Simulation summary

[r2SCAN] In at the Mo(110)/α-quartz SiO2(0001) coincidence interface with O-terminated SiO2, preferred site, area per solute 1.19 nm², surface cell ratio 17:6, relative rotation 4.7°, residual SiO2 strain -0.9% / -4.3% (remark: an idealized interface, with no sites tried inside the SiO2; the partner has distorted): closest In-Mo separation at the solute atom = 2.76 Å, closest In-O separation at the solute atom = 3.14 Å, closest In-Si separation at the solute atom = 3.45 Å, Bader charge on the In solute atom = 0.12 e, indium solute atomic volume from Voronoi analysis = 17.6 Å^3